Simulation summary

## CuZn2AlS4 [I-4]
r²SCAN+rVV10 with independent particles and HSE06's gap, at 589 nm results
optical birefringence at λ = 589 nm (provided ħω is below the direct bandgap): 0.012
index of refraction at λ = 589 nm (if hν is below the direct bandgap): 2.42